Calculated properties

| crystal | symmetry | theory | remark | formation enthalpy [eV/atom] |
|---|---|---|---|---|
| Ti₂Si₃C₅ | P3m1, #156 | r²SCAN-L | - | -0.26 |
| PbSn₃Se₄ | Cmmm, #65 | DFT-PBEsol | - | -0.47 |
| Ti₂Zr₂N₃ | C2/m, #12 | WC | doubtful: it includes the strain energy of another functional's geometry | -1.70 |
| TaNiGe | P6̄m2, #187 | MACE-MPA-0 (machine-learned potential) | - | -0.31 |
| ordered CdS₀.₂Se₀.₈ | I4̄m2, #119 | DFT-PBEsol | - | -0.58 |
| BeCdSn2As4 | I-4 | DFT-HSE06 | - | -0.21 |
| Cd2Zn2S3Te | P3m1 | DFT-PBEsol | - | -0.56 |
| Na₂CaCd₂Te₄ | C2/m, #12 | DFT-PBEsol | - | -0.80 |